DFT (PBEsol) run on ordered Ta2V3Ge0.5Si0.5 [P-3m1] finished: volume per atom = 14.4 A^3/atom